First-principles data

Calculations on CaPt$_{12}$B$_6$ (space group R-3m, rhombohedral) with r2SCAN yield a density of states at the Fermi level with spin-orbit coupling of 0.31 per eV per atom and a cohesive energy per atom with spin-orbit coupling (SOC) of 5.59 eV/atom.

With r2SCAN, we obtain for HfNi$_6$Ge$_4$ (space group P-6m2, hexagonal) an optical reflectivity R at 450 nm of 45 %, an optical reflectivity R at 550 nm of 51 %, an optical reflectivity R at 633 nm of 52 % and an optical reflectivity R at 650 nm of 52 %.

Calculations on YPo (space group Fm-3m, cubic) with r2SCAN+rVV10 (remark: One compound that might be among its lowest competing phases, Y8Po3 (structure by analogy, space group C2/m, with 44 atoms in its primitive cell), went uncalculated, so the energy above the hull may be too low) yield a distance to the convex hull of 79 meV per atom.

With r2SCAN+rVV10, we obtain for C$_{13}$H$_{12}$BF$_2$N$_3$ (space group P-1, triclinic) a hole mass 4° off the a-axis of 2.0 m_0 and a hole mass 10° off [01−1] of 24 m_0.